Calculated properties

amorphous In-Ga-Zn-O (In:Ga:Zn = 4:2:3), In atom (bonded to 5 O; to 6 O without the defect; 2.06 Å from the defect) at an O vacancy (charge 0; the missing O was bonded to 2 In and 2 Zn; nearest metals In at 2.1 Å, Zn at 2.1 Å, Zn at 2.6 Å, In at 3.2 Å and In at 3.5 Å) by LAK on r²SCAN geometries (remark: such values missed their lab check, which had only other elements; a learned potential made the glass; it may ionize in a larger cell; includes a lasting rearrangement of the glass) => ¹¹⁵In quadrupolar coupling constant C_Q 338 MHz
reaction Ru(C6H6)(chd)(g) + Al(CH3)3(g) → RuAl(s) + chd(g) + 25/21 C6H6(g) + 3/14 H2(g) + 13/7 CH4(g), chd: 1,3-cyclohexadiene by RPBE//rev-vdW-DF2 (remark: this method missed its lab check, putting depositions too far uphill) => electronic energy of reaction -3.11 eV, reaction free energy ΔG(T = 200 °C, pi = 1 bar for each gas) -4.27 eV, reaction free energy ΔG(T = 300 °C, pi = 1 bar for each gas) -4.51 eV, reaction free energy ΔG(T = 400 °C, pi = 1 bar for each gas) -4.73 eV
amorphous SiO2 with 4.1×10¹⁴ OH/cm², reaction O-H* + MoCl5 → O-MoCl4* + HCl at a full inhibitor layer of ethanol (bound by EtOH + OH* → C2H5O* + H2O; 3.4 per nm²), less one molecule per cell,, 1.45 nm² surface unit cell, gas-phase pressure of 10 Pa by transition-state theory on HSE06-D3(BJ)//r²SCAN+rVV10 (remark: not checked against measurements; from a constrained structure, not a true saddle; one patch of a glass that a learned potential made; the slab has a lower form; with estimated vibrations) => Ea(from adsorbed state, 400 °C) in the Arrhenius rate law 0.73 eV, log10 k_fwd (k_fwd in s⁻¹, adsorbed reactant) at 400 °C 7.7, log10 of the reaction probability per impingement at T = 400 °C -2.0
fcc Cu(111) with one adsorbed Ta atom per cell, 89 Å² surface cell by r2SCAN => average Cu-Ta bonding distance, added atoms to substrate atoms 2.48 angstrom
Si-N bond breaking by acid hydrolysis (H3O⁺ in water, Si3N4 cluster model Si(NHSiH3)(OH)2-NHSiH3), with 3 extra explicit water molecules and 1 M etchant, via an associative route by PBE0-D3(BJ)/SMD//B3LYP-D4 (remark: this method missed its lab check; the change with temperature is unreliable; ωB97M-V's Si-N barriers are far below those from measured etch rates) => per-bond log10 TST rate (rate in s⁻¹) for 1 M etchant at T = 80 °C 4.6, per-bond log10 TST rate (rate in s⁻¹) for 1 M etchant at T = 160 °C 3.9
otherwise H-covered Si(001)-2×1, reaction SnH4(g) → SnH3* + H* (dissociative adsorption; SnH3 goes to the Ge atom and H to the Si atom) at the two atoms of one dimer (bare Si and bare Ge), 2.36 nm² cell by r²SCAN+rVV10 (remark: this method missed its lab check on barriers) => transition-state energy relative to the adsorbed state 0.05 eV, transition-state energy relative to the separated reactants -0.60 eV, ΔE‡_rev 1.91 eV, effective energy barrier (largest climb from any state to any later state on the path) 0.05 eV
amorphous Al2O3 with 7.2×10¹⁴ OH/cm², reaction O-H* + MoO2Cl2 → O-MoO2Cl* + HCl at a full inhibitor layer of CF3COOH (bound by CF3COOH + OH* → C2O2F3* + H2O; 3.6 per nm²), 1.11 nm² surface unit cell, gas-phase pressure of 10 Pa by transition-state theory on HSE06-D3(BJ)//r²SCAN+rVV10 (remark: not checked against measurements; an unconfirmed saddle; one patch of a glass that a learned potential made; other bonds change too; the slab has a lower form; with estimated vibrations) => log10(k_rev/s⁻¹) at 400 °C 7.3
cubic titanium carbide (Fm-3m), V_{C}⁰ center, rich limits from the elemental reference phases or the onset of spontaneous vacancy formation, neglecting secondary compound phases by optB86b-vdW on r²SCAN geometries (remark: not checked against measurements) => formation energy in the Ti-rich limit 0.00 eV, formation energy in the C-rich limit 0.86 eV
gaseous Ru(OH)3, name: trihydroxoruthenium by r²SCAN-D4//ωB97X-D3(BJ) => quartet–doublet electronic energy gap (EQ − ED) 0.36 eV
(111) surface of iridium with 25% of its fcc hollows occupied by oxygen in a 2×2 superstructure, Cl atom (bonded to Hf, and to Ir of the surface; one of 2 alike) of intact adsorbed HfCl4, adsorbed at a surface density of 0.98 × 10¹⁴ per cm² by r²SCAN on r²SCAN+rVV10 geometries => ground-state Bader charge of Cl -0.51 e, final-state Bader charge of Cl, including the core-hole charge 0.01 e, adsorbate Bader electron gain in the core-hole state (overstates charge transfer) 0.53
vacuum-separated Hf0.5Zr0.5O2 (111) slab containing 5 cation layers and constructed from the monoclinic structure (space group P21/c), Hf/Zr alternating plane by plane, lateral cell relaxed, areas of the unrelaxed cut, unpassivated by r²SCAN+rVV10 (remark: not checked against measurements) => lower principal in-plane strain from the bulk's lattice (positive if tensile) -2.43 %, higher principal in-plane strain from the bulk's lattice (positive if tensile) 0.27 %, energy gained by relaxing the in-plane lattice 18.8 meV per cation
hexagonal BaAu5 (P6/mmm), geometry optimized at the r²SCAN level by PBEsol => product of bulk resistivity and electron mean free path for current along a, with constant mean free path 16.5 ×10⁻¹⁶ Ω m², (ρ₀λ)_c, constant mean free path 9.41 ×10⁻¹⁶ Ω m², product of bulk resistivity and electron mean free path ρ0λ (constant λ, conductivity averaged over directions) 13.2 ×10⁻¹⁶ Ω m²
O interstitial in amorphous In-Ga-Zn-O (In:Ga:Zn = 1:4:1), site geometry at q = 0: peroxide, O(1)–Ga 1.92, 1.95 Å, O(2)–Ga 2.03 Å, O(2)–Zn 2.06 Å by r2SCAN (remark: a learned potential made the glass; not checked against measurements, and a related check on crystals missed; one site in one model) => transition level (−2/0) above Ev 1.10 eV
an adlayer of AlCl on Al-terminated Al3Ta(110), 1.4 nm² cell by optB88-vdW//rev-vdW-DF2 (remark: not checked against measurements) => average binding energy per adsorbate at 4.3 per nm², with negative meaning bound -1.86 eV, average binding energy per adsorbate at 5.7 per nm², with negative meaning bound -1.87 eV, average binding energy per adsorbate at 8.6 per nm², with negative meaning bound -1.84 eV, average binding energy per adsorbate at 10.0 per nm², with negative meaning bound -1.72 eV, average binding energy per adsorbate at 12.9 per nm², with negative meaning bound -1.31 eV
model native oxide of W: a-WO3, 4.1 OH nm⁻², tetrakis(ethylmethylamido)hafnium adsorbed, 1.46 nm² surface unit cell, gas-phase pressure of 10 Pa by transition-state theory on HSE06-D3(BJ)//r²SCAN+rVV10 (remark: not checked against measurements; one patch of a glass that a learned potential made) => lg θeq for molecular adsorption at 250 °C, with no reactions considered -1.9
NaCl-type MgO, epitaxial (111) film, -1% in-plane biaxial strain, R-3m symmetry, axes apc ≤ bpc ≤ cpc by r²SCAN+rVV10 (remark: this method missed its lab check; r2SCAN+rVV10 missed a lab check of how strain shifts anatase's soft mode) => soft-mode frequency along the a axis 428 1/cm, soft phonon frequency for polarization along b 428 1/cm, wavenumber of the soft transverse optical phonon polarised along c 428 1/cm, proportion of the ionic dielectric response along a arising from the soft phonon 0.67, ratio of the soft-mode dielectric strength to the ionic permittivity along b 0.67, soft-mode fraction of the ionic dielectric tensor component ε_ion,cc 0.67
gaseous FeH(CO)3, name: tricarbonylhydridoiron by PBE0-D3(BJ)//ωB97X-D3(BJ) (remark: not checked against measurements; a ground state's spin is unsure) => anion VDE 2.83 eV
RhCp adsorbed on Rh(111) by optB88-vdW//rev-vdW-DF2 (remark: the same calculation in rev-vdW-DF2 missed its lab check) => energy of formation from Rh(s), CH4(g) and H2(g) 5.03 eV
reaction Ru(dmbd)(CO)3* → Ru(dmbd)(CO)2* + CO* on Ru(0001) precovered with 7.5 H per nm², 1.59 nm² cell, dmbd: 2,3-dimethylbutadiene by r²SCAN+rVV10//rev-vdW-DF2 (remark: the same calculation in rev-vdW-DF2 missed its lab check on clean surfaces' barriers; a ligand is bound by another atom than usual) => barrier height from the adsorbed reactant to the transition state 0.32 eV
baddeleyite (zirconium dioxide), C_{i} center, charge +1, spin 1/2, about C1 symmetry, nucleus: Zr with 7 O at 2.07 to 2.37 Å and 1 C at 2.34 Å, 2.34 Å from the atom with the most spin by PBEsol on HSE06 geometries (remark: this charge is never the stable one; the isotropic part is numerically unsure by about 3 MHz; the isotropic part lacks core polarization) => a_iso(⁹¹Zr) 7.64 MHz
amorphous HfO2 with 6.7×10¹⁴ OH/cm², (cyclopentadienyl)tris(dimethylamido)hafnium adsorbed on a full inhibitor layer of hexafluoroacetylacetone (enol) (bound by Hhfac + OH* → C5HO2F6* + H2O; 2.5 per nm²), slab cell with a surface area of 1.19 nm² by optB88-vdW//r²SCAN+rVV10 (remark: not checked against measurements; one patch of a glass that a learned potential made) => adsorption energy for molecular (undissociated) adsorption, negative if favourable -0.98 eV
the aqueous conversion of [InF(OH)(H2O)4]⁺ (octahedral, singlet) to [InF(OH)(H2O)5]⁺ (pentagonal bipyramidal, singlet), balanced by liquid water by ωB97M-V/SMD//B3LYP-D4 with no outer waters (remark: not checked against measurements) => standard Gibbs energy difference (products − reactants) at 25 °C 13.5 kJ/mol
cleavage of the SbOBr–O bond in gas-phase SbO2Br by B2GP-PLYP-D3(BJ)//ωB97X-D3(BJ) (remark: not checked against measurements) => bond dissociation energy (BDE) at 0 K 2.20 eV
O3≡Si• dangling bond near the SiO2/Si(110) interface, 4.3 Å into the amorphous SiO2 from interface 2, total charge 0, reaction: Si• + H2 → Si-H + H by LC-ωPBE (remark: one path at one site in one model; the products have a lower arrangement; the same calculation in HSE06 missed its lab check) => energy of the final state with respect to the neutral dangling bond plus free H2 0.49 eV
additional O atom in a-W4N, one structural model, bottleneck (highest saddle) of the easiest percolating pathway, distances to W: 1.91, 1.99, 2.04 Å, zero-point energy neglected by r2SCAN (remark: not checked against measurements; for H in metallic glasses such barriers are mostly above the measured ones; a learned potential made the glass) => permeation activation energy (per atom, referenced to gas-phase triplet O2) -0.56 eV, diffusion activation energy ED 2.39 eV
the reaction SiClOCH3* → SiOCH3* + Cl* on Si-terminated TaSi2(10-12) by harmonic transition-state theory on r²SCAN+rVV10//rev-vdW-DF2 (remark: the same calculation in rev-vdW-DF2 missed its lab check on barriers) => log10(k1/s⁻¹), forward step, T = 200 °C 8.6, log10(k1/s⁻¹), forward step, T = 300 °C 9.4, log10(k1/s⁻¹), forward step, T = 400 °C 10.0, log10(k_rev/s⁻¹) at 300 °C, per site at unit coverages 4.4
L12 ScPt3, geometry optimized at the r²SCAN level by PBEsol => average Fermi velocity 4.87 ×10⁵ m/s
Sn on Ga's site with added H near the interface of amorphous SiO2 on amorphous InGaZnO4 (model 2), 3.9 Å deep in a-InGaZnO4, measured from interface 1 by r2SCAN (remark: one site in one model; shallow levels aren't counted) => equilibrium charge state over the entire bandgap of amorphous InGaZnO4 2 e
cubic cobalt disilicide (Fm-3m), Ti_{Co} center by PBEsol on r²SCAN geometries (remark: not checked against measurements) => E_sol(Ti), μ_Ti = E_bulk(Ti), μ_Co = E_bulk(Co) 2.38 eV
Si-Ge oxidation reaction of SiH(SiH3)2-GeH3 (a molecular model of SiGe) with aqueous peroxyacetic acid, oxidation in a single elementary step, 1 molar etchant, 3 more waters included explicitly by ωB97M-V/C-PCM//B3LYP-D4 (remark: this method missed its lab check; ωB97M-V's barriers for Ge and SiGe are far above those from measured etch rates) => ΔG‡ at 25 °C (maximum rise in G from the reactants or any prior minimum) 137.3 kJ/mol, per-bond log10 TST rate (rate in s⁻¹) for 1 M etchant at T = 25 °C -11.3
antiparallel bilayer of GaSe in AbbA BaaB stacking, stacking sequence read from the bottom up, capital letters denote anions by rev-vdW-DF2 with spin-orbit coupling (remark: not checked against measurements) => VBM relative to the vacuum level above (at 0.14 of the way from Γ to K) -5.662 eV, fraction of the VBM probability density in layer 1 from the bottom 50 %, fraction of the VBM probability density in layer 2 from the bottom 50 %, Γ-point CB edge position vs. top vacuum level -4.290 eV, layer 1 contribution to the CBM (layers counted from the bottom) 50 %, layer 2 contribution to the CBM (layers counted from the bottom) 50 %
clean Si(001)-2×1, band of the Ge-H stretch of GeH bonded to three Si (one mode per cell) at the reacting site after the step AsH3(g) → AsH2* + H* (at neighbouring atoms of two dimers in one row (bare Si and bare Ge)), 2.4 nm² cell by PBEsol (remark: the product may have lower forms) => harmonic vibrational wavenumber ν̃ 2024 1/cm